Calculated properties

HSE12s predicts that the (10-10) surface of Hf3N in R-3c (8.0 Å film) has an electron work function of 3.16 eV.
hybrid DFT (HSE06) gives the (100) Hf₂IrSi₂ surface in Immm, orthorhombic (3.8 Å slab) an electron work function of 4.30 eV.
revTPSS gives a neutral Sb vacancy (site 4 of 4) in a sheet of Sb4SSeTe4 (20-atom cell) (remark: doubtful) an electron work function of 5.20 eV.
DFT (LDA) gives the (10-10) surface of SrMg2Ag2Sn2 in R-3m (6.8 Å film) an electron work function of 3.65 eV.
DFT (PBEsol) predicts that the (100) ZrPS surface in P4/nmm, tetragonal (8.9 Å slab) has an electron work function of 4.17 eV.
DFT (LDA) gives the (112̄0) Ti₂VMoC₄ surface in R3m, rhombohedral (7.5 Å slab) an electron work function of 4.32 eV.
DFT (PBEsol) predicts that the (110) ScNbRuRh surface in F4̄3m, cubic (6.7 Å slab) has an electron work function of 4.29 eV.
DFT (PBEsol) predicts that a thin (100)-oriented layer of MgHfBi (thickness ≈ 11 Å, indexed as {110} in the underlying tetragonal cell) has an electron work function of 3.96 eV.
r²SCAN+D3(BJ)-ATM predicts that the (100) surface of Rh2AgGa2 in P4/mbm (7.1 Å film) has an electron work function of 4.52 eV.
DFT (PBEsol) gives the (010) TiCoP surface in Pnma, orthorhombic (5.3 Å slab) an electron work function of 4.40 eV.
mTASK predicts that the (100) RuRhNi₂ surface in I4̄m2, tetragonal (7.2 Å slab) has an electron work function of 4.46 eV.
DFT (r2SCAN) predicts that the (101̄0) AuZn₅ surface in P6̄2m, hexagonal (8.2 Å slab) has an electron work function of 4.01 eV.
BEEF-vdW predicts that the (001) CoPd₂ surface in Immm, orthorhombic (4.0 Å slab) has an electron work function of 4.78 eV.
DFT (PBEsol) gives the (100) surface of WCo2Pt in I-4m2 (5.5 Å film) an electron work function of 4.97 eV.
DFT (r2SCAN) gives the (001) Sc₅ZrRu₆ surface in Immm, orthorhombic (13.5 Å slab) an electron work function of 4.05 eV.
DFT (LDA) gives the (110) AgBi₂F₈ surface in C2/m, monoclinic (7.0 Å slab) an electron work function of 7.05 eV.
DFT (LDA) gives the (110) Mo₅Pt₄ surface in I4/mmm, tetragonal (11.8 Å slab) an electron work function of 4.52 eV.
DFT (LDA) predicts that the (100) AuSn surface in Pnma, orthorhombic (4.3 Å slab) (remark: doubtful) has an electron work function of 4.59 eV.
DFT (r2SCAN) gives the (112̄0) Sr₂PtNiO₆ surface in R3̄, rhombohedral (8.3 Å slab) an electron work function of 5.81 eV.
DFT (r2SCAN) gives the (0001) Sc₄Co₂Cu surface in R3̄m, rhombohedral (7.0 Å slab) an electron work function of 2.84 eV.
DFT (r2SCAN) gives the (100) FeIr₂Ni surface in I4̄m2, tetragonal (3.6 Å slab) an electron work function of 4.91 eV.
DFT (r2SCAN) predicts that a (11-20) film of Y2PtTe (about 12 Å thick (on the ordered crystal's own axes), with Ir for the outermost Pt) has an electron work function of 3.49 eV.
r²SCAN+rVV10 gives the (110) IrNi₃CuAl₅ surface in P4mm, tetragonal (8.2 Å slab) an electron work function of 4.92 eV.
DFT (PBEsol) gives the (100) surface of U2Co2In in P4/mbm (7.3 Å film) an electron work function of 3.18 eV.
DFT (r2SCAN) gives the (101̄0) Ti₃Ir₂NiGa₃ surface in P6̄2m, hexagonal (6.1 Å slab) an electron work function of 4.44 eV.
hybrid DFT (HSE06) gives the (110) YScRuAg surface in P4mm, tetragonal (7.0 Å slab) an electron work function of 3.60 eV.
r²SCAN+SOC gives the (110) CaLaAuZn surface in F4̄3m, cubic (10.3 Å slab) an electron work function of 2.94 eV.
BEEF-vdW gives the (110) Ni₂Cu surface in C2/c, monoclinic (10.7 Å slab) an electron work function of 4.74 eV.
DFT (LDA) predicts that the (010) surface of SrSn5 in Immm (6.9 Å film) (remark: doubtful: the k-mesh, or the interpolation on it, may be too coarse) has an electron work function of 4.11 eV.
WC predicts that the (001) surface of ScGe in Pnma (5.4 Å film) has an electron work function of 3.16 eV.
hybrid DFT (HSE06) gives the (010) MnFe₃Co surface in Cmmm, orthorhombic (9.9 Å slab) (remark: doubtful) an electron work function of 4.94 eV.
r²SCAN+rVV10 gives the (100) Sc₄Ru₃Co surface in I4/mmm, tetragonal (4.4 Å slab) an electron work function of 3.69 eV.